First-principles data

Zr2ZnGa9 [P4/mmm]
functional: DFT-r2SCAN
ε″ (interband, 0.5 eV): 146
ε″ (interband, 0.75 eV): 88
ε″ (interband, 1 eV): 54
ε″ (interband, 1.25 eV): 46
ε″ (interband, 1.5 eV): 41
ε″ (interband, 2 eV): 32

α-ThSi2-type americium disilicide
functional: DFT-r2SCAN
ε″ (interband, 0.5 eV): 64
ε″ (interband, 0.75 eV): 52
ε″ (interband, 1 eV): 36
ε″ (interband, 1.25 eV): 31
ε″ (interband, 1.5 eV): 30
ε″ (interband, 2 eV): 22

La6Ru2Ga [C2/m]
functional: DFT-r2SCAN
ε″ (interband, 0.5 eV): 93
ε″ (interband, 0.75 eV): 49
ε″ (interband, 1 eV): 35
ε″ (interband, 1.25 eV): 27
ε″ (interband, 1.5 eV): 26
ε″ (interband, 2 eV): 25

B [P42/nnm]
functional: DFT-r2SCAN
ε″ (interband, 3 eV): 4.8
ε″ (interband, 5 eV): 2.8